formula, space group, method, calculated direct band gap [eV], observed
H2O, "I41md, no. 109", r2SCAN meta-GGA, 6.51, "H2O (ice, P63/mmc): optical gap = 7.4 eV (ultraviolet absorption edge)"
AgBiS2, "R-3m, no. 166", r2SCAN meta-GGA, 1.52, -